First-principles data

Formula	Case	Method	Remark	Shortest bond from adsorbate Al to surface Mo [Å]	Shortest bond from adsorbate H to surface Mo [Å]	Al-N bond length within the adsorbate [Å]	C-N bond length within the adsorbate [Å]	Longest Al-H bond length within the adsorbate [Å]
AlH3(N(CH3)3) adsorbed on Mo(110) precovered with 5.3 Br per nm²	1.12 nm² cell	rev-vdW-DF2	the layer rearranges into a higher form than its reference, and a lower one may exist; it may split as it lands	2.60	1.86	2.02	1.49	1.78